Simulation summary

Eu2Au3Al4Si2 (Cmmm) by r2SCAN meta-GGA → states at Fermi level with spin-orbit coupling 0.63 per eV per atom
YbRuB$_{4}$ (Pbam, no. 55) by r2SCAN meta-GGA → net moment 0.00 μB per atom